DFT results

crystal; case; functional; remark; impurity segregation energy with respect to the substitutional position in bulk Rh (negative = attractive) [eV]
molybdenum at the Σ9 (114)[1-10] symmetric tilt grain boundary in fcc rhodium; solute swapped for a Rh atom 3.4 Å from the plane of the boundary, one per 1.23 nm² of boundary area; r2SCAN; this method missed its lab check; -0.10